First-principles data

HSE06-D3(BJ)//r²SCAN+rVV10 with a ωB97M-V cluster correction run on α-cristobalite SiO₂(101) with a single-silanol density of 4.9 nm⁻², reaction O-Ga(NMe2)2* + H2O → O-Ga(NMe2)(OH)* + HNMe2 (co-reactant's ligand exchange; following O-H* + Ga(NMe2)3 → O-Ga(NMe2)2* + HNMe2; the grafted Ga is bonded to one O and one OH of the surface), in-plane supercell area of 1.63 nm² (remark: r2SCAN+rVV10 missed its lab check on barriers; a barrierless path may exist) finished: activation barrier (from the adsorbed state) = 0.30 eV, transition-state energy (relative to the separated reactants) = -0.56 eV, reverse barrier (from the adsorbed products) = 0.89 eV, overall barrier (largest rise from any state to a later one, desorption included) = 1.24 eV